DFT results

When KClF2 [P63/mmc, No. 194] is calculated with r2SCAN, the electron effective mass is 1.33 electron masses.
When RaCd2P2 [P-3m1] is calculated with HSE06, the electron effective mass is 0.10 electron masses.
When HfGeO4 [I41/amd] is calculated with r2SCAN, the electron effective mass is 0.47 electron masses.
We ran LDA on SnRhZrLi [F-43m, No. 216] and found that its electron effective mass is 3.13 electron masses.